With PBE0-D3(BJ)/SMD//B3LYP-D4 with no outer waters, we obtain for the aqueous conversion of [Cu(C2H8N2)2(H2O)2]²⁺ (octahedral, doublet, ligand bound by 4 amine N) to [Cu(C2H8N2)2]²⁺ (square planar, doublet, ligand bound by 4 amine N) (balanced by liquid water; ligand, in any protonation state: ethylenediamine) (remark: not checked against measurements) a standard Gibbs energy change at 25 °C of -0.4 kJ/mol.
With CCSD(T)//ωB97X-D3(BJ), we obtain for the TiCl$_{2}$(OSiH$_{3}$) + Cl channel of gas-phase TiCl$_{3}$(OSiH$_{3}$) dissociation (remark: not checked against measurements; some of this molecule's thresholds have a large triples correction) a bond dissociation energy at 0 K of 4.06 eV.
With DFT-r2SCAN, we obtain for polar orthorhombic HfO$_{2}$ (space group 29) with cation-site Ca at 3.12% and compensating O vacancies on 1.56% of the O sublattice (in-plane lattice fixed to the polar phase's (001) plane at -2% biaxial strain, most stable orientation of this phase, one Hf$_{31}$CaO$_{63}$ special quasirandom structure) (remark: not checked against measurements) an energy relative to the polar Pca21 film of -24.2 meV per formula unit.
Calculations on the reaction Cu(py)* + pyridine(g) → Cu(py)2* (py = pyridine) at a top Cu atom (originally bonded to 4 Cl) on CuCl2(001) (1.67 nm² cell) with HSE06-D3(BJ)//r2SCAN+rVV10 (remark: not checked against measurements; a lower magnetic state may exist; a state may be metastable; its electronic state is in doubt) yield a reaction energy of the ligand's uptake of -0.78 eV.
Calculations on tetragonal Al$_{4}$Ca [I4/mmm] with PBEsol + defect scattering theory (remark: not checked against measurements) yield a residual resistivity per at.% of excess Al (dilute limit, with Al on Ca's site as the compensating defect) of 8.56 μΩ cm.
With r2SCAN+rVV10, we obtain for Cr-doped monoclinic Hf$_{0.5}$Zr$_{0.5}$O$_{2}$ (P21/c) with Cr on 12.5% of cation sites and charge-compensating vacancies on 3.12% of O sites (cell and ions relaxed to zero stress, single Hf$_{14}$Zr$_{14}$Cr$_{4}$O$_{62}$ SQS cell) a density of 7.624 g/cm³ and an effective polar phonon frequency of 354 cm-1.
Calculations on the initial uptake of Mo(C6H6)2 after the inhibitor acetic acid (100 Pa; a layer with a one-molecule gap in each cell wherever it stays) on TiN(100) (bare) versus OH-terminated a-SiO$_{2}$ at 4.1 per nm² (under 10 Pa of precursor) with transition-state theory on r2SCAN+rVV10 (no better than guessing on published processes) (remark: this method missed its lab check on sticking probabilities; first steps on ideal surfaces, not a film's selectivity; one patch of a glass that a learned potential made; the slab has a lower form; this approach missed its lab check on selectivity; uptake on SiO2 is rough; uptake on TiN(100) is rough) yield a log10 of the uptake rate on TiN(100) over that on SiO2 (150 °C) of -15.7 and a log10 of the uptake rate on TiN(100) over that on SiO2 (250 °C) of -12.5.
With optB88-vdW//r2SCAN+rVV10, we obtain for HfCl4 adsorbed on a full inhibitor layer of acetic acid (bound by AcOH + OH* → C2H3O2* + H2O; 0.7 per nm²) on methylated amorphous SiO$_{2}$ as a model for SiOCH, with 2.8 Si–CH$_{3}$ nm⁻² and 1.4 OH nm⁻² (surface cell area 1.45 nm²) (remark: not checked against measurements; one patch of a glass that a learned potential made; the slab may have a lower form) a molecular adsorption energy (negative if bound) of -1.09 eV.
Calculations on the reaction [C4H9S]* + Hf(NMe2)4 → NMe2* + [C4H9S]Hf(NMe2)3 (Hf(NMe2)4 = tetrakis(dimethylamido)hafnium) at a full inhibitor layer of butanethiol (bound by BuSH → C4H9S* + ½ H2; 5.6 per nm²), less one molecule per cell, on bare TiN(100) (1.78 nm² cell, gas at 10 Pa) with transition-state theory on r2SCAN+rVV10 (remark: not checked against measurements; from a constrained structure, not a true saddle; the reference layer relaxed to a lower form; with estimated vibrations) yield a log10 of the reaction probability per collision (250 °C) of -36.0.
With HSE06 on r2SCAN geometries, we obtain for a Zn atom (neighbours O at 1.94, 1.99 and 2.01 Å; H at 1.69 Å; nearest metal Zn at 2.88 Å; 1.69 Å from the defect) at interstitial H (charge -1; as H on metal; nearest metals Zn at 1.7 Å, Zn at 1.9 Å, In at 2.2 Å, Ga at 2.7 Å and Ga at 3.1 Å) in amorphous InGaZnO$_{4}$ cooled from the melt at 3 K/ps (remark: such values missed their lab check; a learned potential made the glass; usually not the lowest form at this charge; includes a lasting rearrangement of the glass) a quadrupole coupling C_Q of ⁶⁷Zn of -21.1 MHz and a field-gradient asymmetry η of 0.62.
Calculations on [Ag(H$_{2}$O)$_{4}$]⁺(aq) + C$_{3}$H$_{4}$N$_{2}$(aq) ⇌ [Ag(C$_{3}$H$_{4}$N$_{2}$)(H$_{2}$O)$_{2}$]⁺(aq) + 2 H$_{2}$O (ligand, in any protonation state: pyrazole) with ωB97M-V/SMD//B3LYP-D4 with 12 explicit outer waters (remark: this method missed its lab check; the method's mean absolute error on like measurements is 1.8 log units) yield a log10 of the binding constant at 25 °C of 2.9 and a standard Gibbs energy of reaction at 25 °C of -16.8 kJ/mol.
Calculations on the (Cu$_\text{i}$ + Zn$_\text{Si}$) complex in silicon-I (charge 0, spin 1/2, about Cs symmetry, nucleus: Si with 4 Si at 2.36 to 2.37 Å, 3.82 Å from the atom with the most spin, mean of 2 alike) with DFT-HSE06 (remark: the isotropic part lacks core polarization) yield an isotropic ²⁹Si hyperfine coupling a of -12.8 MHz and an axial ²⁹Si hyperfine coupling b (A∥ = a + 2b) of -4.21 MHz.
With TASK on r2SCAN geometries, we obtain for the antiphase boundary on (110) in GaSb [F-43m] (under 3% tensile strain along the plane's normal, counting the work against that constant stress, repeated every 32 Å) (remark: not checked against measurements) a calculated band gap narrowing of 0.098 eV, a valence band edge relative to the perfect crystal's of 0.056 eV and a conduction band edge relative to the perfect crystal's of -0.041 eV.
With DFT (LDA), we obtain for tetragonal (P42/nmc) Hf0.5Zr0.5O2 (clamped to the polar phase's (101) plane at -2% biaxial strain, in its own lowest orientation, one quasi-random Hf16Zr16O64 cell) (remark: not checked against measurements) a shortest edge of the pseudocubic cell of 4.897 Å, a middle edge of the pseudocubic cell of 5.040 Å and a longest edge of the pseudocubic cell of 5.120 Å.
With CCSD(T)//ωB97X-D3(BJ), we obtain for gaseous W(CO)(NO) (name: carbonyl(nitrosyl)tungsten) (remark: not checked against measurements; spin-contaminated; a ground state's spin is unsure) an adiabatic ionization energy of 7.47 eV.
With PBEsol ΔSCF on r2SCAN+rVV10 geometries, we obtain for an F atom (bonded to W, and to Al of the surface; F-W 2.18 Å, F-surface Al 1.86 Å; one of 2 alike) of intact adsorbed WF6 on clean RuAl(110) surface (adsorbate coverage of 1.00 per nm²) (remark: its lab check passed, but had no case like this; partly dissociated, with a bond stretched by over 18%; at best metastable, as a reacted form is lower) a core-level F 1s binding energy (from the Fermi level, calibrated to one measured line) of 684.60 eV.